AsAuSr2 (Amm2) by r2SCAN+rVV10 -> volume-normalised absorption cross-section of a small spherical particle in water over 400–700 nm 10 μm²/μm³, volume-normalised absorption cross-section of a small spherical particle in water over 700–1350 nm 3.5 μm²/μm³
LaRh2Zn3 (P6/mmm) by r²SCAN -> volume-normalised absorption cross-section of a small spherical particle in water over 400–700 nm 18 μm²/μm³, volume-normalised absorption cross-section of a small spherical particle in water over 700–1350 nm 4.6 μm²/μm³
Sc2YZn9 (R-3m) by r²SCAN -> volume-normalised absorption cross-section of a small spherical particle in water over 400–700 nm 19 μm²/μm³, volume-normalised absorption cross-section of a small spherical particle in water over 700–1350 nm 6.1 μm²/μm³
Ba2AgZn4In3 (P-4m2) by r²SCAN -> volume-normalised absorption cross-section of a small spherical particle in water over 400–700 nm 20 μm²/μm³, volume-normalised absorption cross-section of a small spherical particle in water over 700–1350 nm 5.5 μm²/μm³